Crystal, Space group, System, Method, Remark, "f_res,min from the phonon scattering phase shifts, sharp or broad resonance [THz]"
3C-silicon carbide, "F-43m, cubic", "point defect Ge(C), charge state q = 0", r2SCAN + T-matrix, not checked against measurements, 5.4